Task: estimate the r²SCAN ΔSCF on r²SCAN+rVV10 geometries result for a surface Si atom (bonded to 3 Si, and to I of the adsorbate; 0.4 Å below the adsorbate-free surface's top heavy atom; one of 3 alike) beside intact adsorbed TiI4 on clean (100) surface of silicon with p(2×2) ordering of buckled dimers (surface coverage 0.85 nm⁻²) (remark: its lab check passed, but had no case like this; at best metastable, as a reacted form is lower).
Answer: initial-state part of the Si 2p3/2 shift (relative to the substrate's own line) 0.75 eV

Task: estimate the r²SCAN ΔSCF on r²SCAN+rVV10 geometries result for a Si atom (in C8H24GeO2SbSi2; bonded to 3 C and Sb; one of 2 alike) of the adsorbed product of the step O-Ge(OMe)3* + Sb(SiMe3)3 → O-Ge(OMe)2(Sb(SiMe3)2)* + SiMe3(OMe) (earlier: Ge(OMe)4 binds at O-H and loses OMe as MeOH) on low-cristobalite SiO2 (101) facet terminated by single silanols at 4.9/nm² (surface coverage 0.61 nm⁻²) (remark: its lab check passed, but had no case like this; the product may have lower forms).
Answer: initial-state part of the Si 2p3/2 shift (relative to the substrate's own line) -1.66 eV